First-principles data

Ni3AgSn2Sb (nickel silver tin antimonide) in #8, (0 1 0) face, slab thickness = 4.1 Å by GGA-PBEsol => density of states within about 0.2 eV of the Fermi energy 0.734 states/eV per atom
Ir3RhAl6 in P3m1, neutral Al vacancy (site 1 of 6), 30-atom cell, from the pure elements by HSE (remark: doubtful: it includes the strain energy of another functional's geometry) => ΔEf 3.45 eV
WN in Pm-3m, (110) surface, 6.7 Å film by HSE => density of states within about 0.2 eV of the Fermi energy 0.406 states/eV per atom
CsCrSe2 in R-3m, (11-20) surface, 9.6 Å film by r²SCAN => average nearest-neighbor distance 2.751 Å, distance between the top and bottom atomic planes of the slab 9.325 Å, shortest interatomic contact 2.408 Å